Relaxed structures from a DFT study of interstitial Na at the Zn core of the 30° Shockley partial in ZnTe (F-43m)

They can include metastable forms and reference structures, such as a clean host or a free molecule. Learned potentials proposed many of the starting structures, and made any amorphous part.

The defect in the dipole's cell (NaTe288Zn288, charge +1), relaxed in r2SCAN:
577
Lattice="23.1802 -21.2111 1.0321 21.8721 21.2111 -1.1864 0 0 17.2967" pbc="T T T"
Te 11.877 10.102 -0.561
Zn 14.384 10.977 -0.45
Zn 29.39 11.083 -0.53
Te 29.39 13.701 -0.494
Te 16.928 6.584 -0.386
Zn 26.921 7.546 -0.413
Te 19.409 10.126 -0.38
Te 26.906 10.173 -0.431
Zn 21.905 11.02 -0.375
Te 14.413 13.652 -0.444
Te 21.92 13.667 -0.353
Zn 16.929 14.528 -0.367
Zn 24.418 14.57 -0.385
Zn 24.51 3.989 -0.264
Te 24.453 6.625 -0.345
Zn 19.419 7.473 -0.348
Te 24.458 17.211 -0.313
Zn 19.507 18.089 -0.267
Te 22.049 3.083 -0.236
Te 27.241 -0.448 -0.055
Zn 22.229 0.446 -0.067
Zn 29.657 0.529 -0.089
Te 19.772 -0.452 -0.045
Zn 14.734 0.341 0.003
Zn 19.885 -3.093 0.102
Zn 27.401 -3.094 0.11
Te 17.42 -3.983 0.169
Te 32.639 -3.955 0.188
Te 15.007 -7.512 0.35
Zn 32.574 -6.666 0.366
Zn 12.471 -3.077 0.351
Zn 10.016 -6.622 0.586
Te 10 -4.02 0.64
Zn 35.17 -3.136 0.641
Te 40.164 -4.022 0.741
Zn 5.09 -3.088 0.808
Te 35.374 -0.451 0.937
Te 42.819 -0.463 0.898
Te 5.177 -0.442 0.929
Zn 2.734 0.456 1.027
Zn 40.367 0.455 0.951
Te 40.553 3.096 1.173
Zn 5.519 3.964 1.278
Zn 35.7 4.111 1.325
Te 35.678 6.716 1.4
Zn 33.2 0.743 1.544
Zn 8.108 7.446 1.487
Te 10.689 2.969 1.568
Te 33.184 3.296 1.593
Zn 30.657 7.606 1.605
Te 30.651 10.217 1.617
Zn 13.171 3.891 1.723
Te 13.152 6.566 1.677
Te 28.192 6.674 1.746
Te 15.648 10.115 1.723
Zn 25.651 11.051 1.74
Zn 28.154 14.589 1.684
Zn 28.208 4.056 1.798
Te 20.699 6.609 1.824
Zn 15.651 7.448 1.761
Zn 23.181 7.504 1.813
Te 23.163 10.145 1.785
Zn 18.15 10.997 1.778
Te 18.173 13.655 1.796
Te 25.658 13.685 1.766
Zn 20.679 14.547 1.814
Te 18.285 3.071 1.884
Te 25.783 3.092 1.912
Zn 20.76 3.963 1.907
Te 20.728 17.197 1.886
Zn 23.238 18.106 1.862
Zn 11.171 0.296 1.982
Te 23.51 -0.447 2.117
Te 30.979 -0.427 2.116
Zn 18.497 0.431 2.102
Zn 25.962 0.46 2.075
Zn 31.294 -3.197 2.217
Zn 23.617 -3.089 2.232
Te 16.054 -0.472 2.171
Te 26.154 -18.106 2.283
Zn 21.192 -17.212 2.307
Te 21.154 -3.982 2.274
Te 28.71 -4.009 2.306
Zn 16.163 -3.105 2.337
Te 21.252 -14.568 2.387
Te 28.754 -14.584 2.407
Zn 23.761 -13.69 2.372
Te 23.773 -11.037 2.397
Zn 26.279 -10.18 2.418
Zn 18.784 -10.139 2.43
Te 18.748 -7.503 2.41
Te 26.263 -7.514 2.381
Zn 28.774 -6.704 2.437
Zn 21.233 -6.627 2.362
Zn 16.313 -13.641 2.472
Te 31.302 -11.081 2.509
Te 16.29 -11.017 2.509
Zn 13.756 -6.64 2.528
Te 13.715 -4.027 2.481
Zn 33.809 -10.214 2.616
Te 33.824 -7.518 2.564
Zn 11.282 -10.132 2.675
Te 11.268 -7.519 2.72
Zn 36.349 -6.686 2.745
Te 36.395 -4.006 2.817
Zn 8.806 -3.099 2.845
Te 6.304 -3.996 2.945
Zn 38.94 -3.131 2.908
Te 8.86 -0.476 3.082
Te 39.1 -0.468 3.099
Zn 6.438 0.476 3.084
Zn 36.685 0.517 3.119
Zn 44.073 0.452 3.075
Te 1.475 -0.451 3.175
Te 6.777 3.105 3.445
Zn 39.363 4.02 3.35
Te 36.852 3.133 3.46
Zn 9.367 3.909 3.642
Zn 34.439 7.601 3.585
Te 9.353 6.582 3.674
Zn 31.918 4.168 3.772
Te 31.931 6.761 3.754
Zn 11.873 7.424 3.82
Te 11.882 10.112 3.766
Zn 29.39 11.083 3.795
Te 29.39 13.702 3.832
Te 14.508 3.047 3.941
Te 16.932 6.593 3.941
Zn 26.921 7.544 3.917
Te 19.41 10.129 3.944
Te 26.907 10.172 3.894
Zn 14.389 10.982 3.877
Zn 21.906 11.022 3.949
Te 14.415 13.655 3.882
Zn 24.419 14.571 3.938
Te 29.487 3.223 3.997
Zn 16.991 3.938 4.027
Te 24.453 6.625 3.978
Zn 19.424 7.478 3.979
Te 21.92 13.668 3.97
Zn 16.931 14.529 3.959
Te 24.457 17.211 4.008
Te 22.049 3.083 4.087
Zn 24.509 3.99 4.063
Zn 19.508 18.09 4.058
Te 12.355 -0.498 4.311
Te 19.779 -0.454 4.277
Te 27.255 -0.46 4.284
Zn 14.788 0.421 4.322
Zn 22.232 0.446 4.261
Zn 29.665 0.671 4.259
Te 24.833 -4.019 4.444
Zn 19.897 -3.094 4.436
Te 22.404 -18.111 4.46
Zn 24.928 -17.221 4.452
Te 24.997 -14.568 4.532
Te 22.486 -7.517 4.532
Zn 24.983 -6.683 4.538
Te 17.433 -3.989 4.5
Zn 27.257 -3.193 4.462
Na 29.914 -2.215 4.481
Te 17.522 -14.558 4.621
Zn 20.025 -13.676 4.558
Zn 27.519 -13.711 4.571
Te 20.021 -11.034 4.588
Te 27.536 -11.043 4.589
Zn 22.519 -10.166 4.56
Te 30.058 -7.523 4.618
Zn 17.492 -6.622 4.577
Te 32.576 -3.918 4.6
Zn 12.454 -3.105 4.634
Zn 30.057 -10.215 4.668
Zn 15.043 -10.138 4.685
Te 15.014 -7.518 4.68
Zn 32.561 -6.646 4.703
Te 12.542 -10.999 4.819
Zn 10.021 -6.639 4.906
Te 10.002 -4.03 4.978
Zn 35.14 -3.128 4.971
Te 40.165 -4.021 5.066
Zn 5.091 -3.09 5.126
Te 42.818 -0.463 5.226
Te 5.184 -0.444 5.236
Te 35.379 -0.445 5.257
Zn 2.739 0.457 5.343
Zn 40.366 0.455 5.281
Zn 10.042 0.296 5.405
Te 40.551 3.097 5.498
Zn 5.534 3.959 5.619
Zn 35.707 4.119 5.65
Te 35.683 6.722 5.725
Te 10.587 2.96 5.81
Zn 8.117 7.428 5.847
Zn 33.223 0.776 5.855
Te 33.189 3.322 5.923
Zn 30.656 7.606 5.938
Te 30.652 10.218 5.944
Te 13.127 6.514 6.002
Te 15.64 10.098 6.047
Zn 28.145 14.584 6.011
Zn 13.134 3.808 6.056
Te 20.702 6.608 6.148
Te 28.19 6.676 6.08
Zn 15.625 7.424 6.087
Zn 23.183 7.503 6.139
Te 23.162 10.143 6.109
Zn 18.143 10.989 6.103
Zn 25.649 11.047 6.065
Te 18.171 13.649 6.12
Te 25.652 13.679 6.09
Zn 20.678 14.545 6.138
Te 18.293 3.071 6.212
Te 25.782 3.088 6.235
Zn 20.766 3.964 6.235
Zn 28.206 4.058 6.183
Te 20.73 17.195 6.21
Zn 23.242 18.106 6.186
Te 23.51 -0.45 6.44
Zn 18.503 0.43 6.42
Zn 25.962 0.458 6.441
Te 16.059 -0.465 6.487
Te 31.028 -0.375 6.533
Te 26.163 -18.107 6.607
Zn 21.19 -17.211 6.632
Te 21.159 -3.981 6.613
Zn 16.152 -3.103 6.649
Zn 23.624 -3.089 6.628
Te 21.251 -14.566 6.711
Te 28.759 -14.588 6.739
Zn 23.76 -13.687 6.697
Te 23.774 -11.034 6.722
Zn 26.28 -10.174 6.745
Te 18.75 -7.502 6.74
Te 26.268 -7.507 6.713
Zn 21.235 -6.626 6.695
Te 28.728 -3.988 6.69
Zn 16.318 -13.638 6.799
Te 31.304 -11.092 6.849
Te 16.292 -11.016 6.837
Zn 18.786 -10.138 6.758
Zn 28.777 -6.684 6.764
Zn 13.754 -6.624 6.843
Te 13.7 -4.01 6.798
Zn 33.807 -10.212 6.94
Te 33.824 -7.517 6.887
Zn 31.323 -3.164 6.852
Zn 11.282 -10.127 7.001
Te 11.268 -7.514 7.049
Zn 36.347 -6.68 7.069
Te 36.393 -4.001 7.135
Zn 8.766 -3.062 7.149
Zn 38.938 -3.13 7.23
Te 6.285 -4.007 7.269
Te 39.094 -0.466 7.425
Zn 6.476 0.387 7.405
Zn 44.08 0.452 7.399
Te 1.485 -0.451 7.496
Te 8.871 -0.51 7.544
Zn 36.678 0.518 7.455
Zn 39.363 4.021 7.676
Te 6.762 3.051 7.782
Te 36.851 3.134 7.786
Zn 34.433 7.594 7.911
Zn 9.353 3.775 7.988
Te 9.363 6.499 8.016
Zn 31.889 4.151 8.113
Te 31.926 6.748 8.082
Zn 11.861 7.412 8.137
Te 11.877 10.102 8.086
Zn 29.39 11.083 8.122
Zn 26.919 7.547 8.249
Te 26.906 10.174 8.221
Zn 14.384 10.978 8.197
Te 14.413 13.652 8.203
Te 29.39 13.701 8.156
Te 14.493 3.007 8.268
Te 29.489 3.147 8.332
Zn 16.965 3.925 8.342
Te 16.928 6.584 8.261
Te 24.453 6.623 8.303
Zn 19.419 7.473 8.3
Te 19.409 10.125 8.267
Zn 21.905 11.02 8.273
Te 21.92 13.666 8.294
Zn 16.929 14.528 8.281
Zn 24.419 14.57 8.263
Te 24.458 17.21 8.334
Te 22.049 3.082 8.412
Zn 24.51 3.987 8.392
Zn 19.507 18.09 8.38
Te 12.338 -0.55 8.503
Te 19.772 -0.452 8.603
Te 27.243 -0.448 8.614
Zn 22.229 0.444 8.588
Zn 14.734 0.341 8.651
Zn 29.65 0.544 8.654
Te 22.405 -18.111 8.783
Zn 24.928 -17.221 8.772
Te 17.421 -3.982 8.821
Te 24.936 -3.98 8.777
Zn 19.887 -3.093 8.766
Zn 27.413 -3.094 8.832
Te 17.525 -14.557 8.947
Te 24.995 -14.567 8.855
Zn 20.028 -13.672 8.884
Zn 27.513 -13.704 8.893
Te 20.028 -11.03 8.913
Te 27.535 -11.038 8.913
Zn 22.526 -10.154 8.885
Te 22.502 -7.504 8.858
Te 30.056 -7.509 8.946
Zn 17.487 -6.616 8.903
Zn 24.993 -6.637 8.867
Zn 30.051 -10.193 8.989
Zn 15.039 -10.133 9.009
Te 15.008 -7.512 9
Zn 32.57 -6.662 9.037
Te 32.618 -3.95 8.994
Zn 12.471 -3.077 9
Te 12.54 -11.003 9.143
Zn 10.016 -6.622 9.236
Te 10 -4.02 9.288
Zn 35.165 -3.128 9.306
Te 40.164 -4.022 9.387
Zn 5.09 -3.089 9.456
Te 42.818 -0.463 9.548
Te 5.177 -0.443 9.577
Te 35.365 -0.444 9.587
Zn 40.365 0.455 9.604
Zn 2.734 0.456 9.676
Te 40.553 3.097 9.823
Zn 5.519 3.964 9.927
Zn 35.697 4.111 9.977
Te 35.679 6.716 10.05
Zn 8.108 7.447 10.136
Zn 33.178 0.741 10.195
Te 10.689 2.968 10.216
Te 33.185 3.297 10.248
Te 13.153 6.565 10.323
Zn 30.653 7.602 10.261
Te 30.651 10.214 10.268
Zn 28.153 14.59 10.333
Zn 13.171 3.89 10.371
Te 28.192 6.666 10.402
Zn 15.651 7.448 10.409
Te 15.649 10.114 10.37
Te 23.162 10.145 10.433
Zn 18.151 10.997 10.425
Zn 25.649 11.053 10.39
Te 18.174 13.655 10.442
Te 25.658 13.687 10.415
Te 18.285 3.071 10.531
Zn 28.217 4.044 10.487
Te 20.698 6.608 10.472
Zn 23.181 7.504 10.462
Zn 20.68 14.547 10.461
Te 20.729 17.197 10.532
Zn 23.238 18.106 10.51
Zn 11.171 0.296 10.63
Te 25.782 3.094 10.562
Zn 20.759 3.962 10.557
Te 16.053 -0.472 10.819
Te 23.505 -0.451 10.764
Te 30.98 -0.433 10.797
Zn 18.497 0.431 10.751
Zn 25.955 0.462 10.755
Te 26.154 -18.106 10.931
Te 21.171 -3.978 10.93
Zn 23.646 -3.095 10.923
Zn 21.192 -17.21 10.956
Te 21.253 -14.566 11.036
Zn 23.762 -13.686 11.022
Te 23.776 -11.032 11.047
Te 26.269 -7.505 11.035
Zn 21.236 -6.622 11.016
Te 28.732 -3.976 10.994
Zn 16.162 -3.105 10.988
Te 28.754 -14.584 11.056
Zn 16.313 -13.64 11.122
Zn 26.281 -10.168 11.07
Zn 18.785 -10.137 11.08
Te 18.752 -7.501 11.06
Zn 28.77 -6.652 11.092
Te 13.713 -4.027 11.13
Zn 31.228 -3.112 11.063
Te 31.302 -11.081 11.16
Te 16.291 -11.016 11.158
Te 33.83 -7.53 11.219
Zn 13.755 -6.641 11.177
Zn 33.811 -10.22 11.266
Zn 11.281 -10.133 11.325
Te 11.267 -7.521 11.369
Zn 36.35 -6.684 11.393
Te 36.405 -4.005 11.468
Zn 8.806 -3.099 11.493
Te 6.303 -3.996 11.593
Zn 38.944 -3.13 11.557
Te 8.86 -0.476 11.73
Te 39.094 -0.467 11.749
Zn 6.438 0.476 11.732
Zn 44.073 0.453 11.723
Te 1.475 -0.451 11.823
Zn 36.673 0.513 11.775
Zn 39.361 4.021 11.999
Te 6.777 3.104 12.093
Te 36.851 3.131 12.11
Zn 34.43 7.592 12.234
Zn 9.367 3.908 12.29
Te 9.354 6.58 12.322
Zn 31.886 4.144 12.428
Te 31.926 6.743 12.405
Te 11.886 10.105 12.413
Zn 29.389 11.083 12.445
Zn 11.875 7.419 12.469
Te 26.907 10.172 12.543
Zn 14.39 10.981 12.524
Te 14.419 13.653 12.529
Te 29.39 13.701 12.481
Te 14.508 3.047 12.589
Te 29.49 3.134 12.646
Te 16.932 6.593 12.59
Te 24.452 6.627 12.627
Zn 19.423 7.478 12.627
Zn 26.922 7.543 12.566
Te 19.41 10.129 12.593
Zn 21.905 11.022 12.597
Te 21.92 13.668 12.618
Zn 16.933 14.528 12.606
Zn 24.418 14.572 12.587
Te 22.047 3.083 12.735
Zn 16.991 3.938 12.675
Zn 24.508 3.991 12.712
Te 24.457 17.212 12.656
Zn 19.513 18.09 12.706
Te 19.777 -0.455 12.925
Te 27.243 -0.45 12.928
Zn 22.23 0.445 12.908
Zn 29.665 0.521 12.921
Te 12.355 -0.499 12.959
Zn 14.788 0.421 12.97
Te 22.405 -18.11 13.109
Zn 24.928 -17.219 13.1
Te 17.435 -3.99 13.148
Te 24.934 -3.978 13.095
Zn 19.899 -3.095 13.082
Zn 27.418 -3.102 13.122
Te 24.998 -14.566 13.18
Zn 20.026 -13.671 13.207
Zn 27.52 -13.707 13.219
Te 20.027 -11.029 13.237
Te 27.539 -11.04 13.236
Zn 22.524 -10.152 13.208
Te 22.501 -7.503 13.18
Zn 17.492 -6.622 13.226
Zn 24.992 -6.633 13.184
Te 32.589 -3.925 13.245
Te 17.523 -14.557 13.269
Zn 30.056 -10.199 13.315
Zn 15.04 -10.141 13.334
Te 15.013 -7.52 13.328
Te 30.058 -7.512 13.264
Zn 32.563 -6.629 13.348
Zn 12.453 -3.105 13.282
Te 12.539 -11.005 13.468
Zn 10.02 -6.639 13.554
Te 10 -4.03 13.627
Zn 35.131 -3.137 13.619
Te 40.173 -4.022 13.712
Zn 5.091 -3.09 13.774
Te 42.818 -0.463 13.874
Te 5.185 -0.444 13.885
Te 35.361 -0.449 13.909
Zn 40.365 0.455 13.927
Zn 2.74 0.457 13.991
Zn 10.042 0.296 14.054
Te 40.552 3.097 14.146
Zn 5.534 3.959 14.267
Zn 35.697 4.11 14.299
Te 35.679 6.715 14.373
Zn 33.178 0.743 14.512
Te 10.587 2.959 14.459
Zn 8.117 7.429 14.494
Te 33.184 3.297 14.568
Zn 30.654 7.601 14.581
Te 30.652 10.214 14.591
Zn 13.134 3.807 14.705
Te 13.128 6.513 14.652
Te 28.193 6.663 14.722
Zn 15.625 7.423 14.736
Te 15.64 10.097 14.696
Zn 25.647 11.049 14.712
Te 25.651 13.681 14.738
Zn 28.144 14.584 14.659
Zn 28.219 4.039 14.793
Te 20.701 6.609 14.797
Zn 23.182 7.504 14.786
Te 23.161 10.144 14.758
Zn 18.143 10.988 14.751
Te 18.171 13.649 14.769
Zn 20.678 14.544 14.787
Zn 23.242 18.106 14.836
Te 18.293 3.071 14.861
Te 25.782 3.095 14.883
Zn 20.765 3.964 14.881
Te 20.731 17.195 14.859
Te 16.058 -0.465 15.135
Te 23.503 -0.45 15.087
Te 30.978 -0.433 15.102
Zn 18.503 0.43 15.067
Zn 25.954 0.463 15.056
Zn 23.644 -3.095 15.233
Te 26.163 -18.107 15.254
Zn 21.189 -17.21 15.28
Zn 23.76 -13.686 15.344
Zn 21.236 -6.623 15.337
Te 21.17 -3.979 15.254
Te 28.73 -3.977 15.304
Zn 16.15 -3.103 15.294
Zn 31.225 -3.11 15.322
Te 21.252 -14.566 15.359
Te 28.759 -14.588 15.386
Zn 16.314 -13.641 15.447
Te 23.775 -11.032 15.369
Zn 26.279 -10.168 15.389
Zn 18.785 -10.138 15.405
Te 18.752 -7.502 15.387
Te 26.268 -7.505 15.354
Zn 28.77 -6.652 15.401
Te 13.699 -4.011 15.445
Te 31.305 -11.092 15.492
Te 16.292 -11.018 15.484
Te 33.831 -7.531 15.524
Zn 13.753 -6.624 15.49
Zn 33.81 -10.219 15.586
Zn 11.281 -10.129 15.648
Te 11.267 -7.516 15.697
Zn 36.35 -6.684 15.715
Te 36.409 -4.005 15.775
Zn 8.765 -3.061 15.798
Te 6.285 -4.007 15.917
Zn 38.947 -3.13 15.875
Zn 44.081 0.452 16.045
Te 1.486 -0.451 16.144
Te 39.093 -0.466 16.072
Zn 6.476 0.387 16.054
Zn 36.673 0.514 16.088
Te 8.871 -0.51 16.192
Zn 39.362 4.019 16.323
Te 6.762 3.051 16.43
Te 36.851 3.13 16.433
Zn 9.353 3.775 16.636
Zn 34.432 7.593 16.556
Zn 31.89 4.146 16.744
Te 9.362 6.5 16.664
Te 31.927 6.744 16.727
Zn 11.861 7.412 16.787
Te 14.493 3.007 16.917
Te 29.491 3.14 16.963
Zn 16.965 3.925 16.99
Te 12.339 -0.55 17.151
Te 22.405 -18.111 17.431
Zn 24.928 -17.221 17.419
Te 24.928 -3.983 17.413
Te 24.995 -14.567 17.502
Zn 20.027 -13.673 17.531
Zn 27.514 -13.705 17.54
Zn 22.525 -10.156 17.531
Te 22.5 -7.506 17.503
Zn 17.486 -6.617 17.548
Zn 24.992 -6.641 17.502
Te 17.524 -14.559 17.594
Te 20.027 -11.031 17.561
Te 27.536 -11.039 17.557
Zn 30.052 -10.194 17.631
Te 30.058 -7.51 17.579
Zn 15.039 -10.134 17.655
Te 12.54 -11.005 17.79
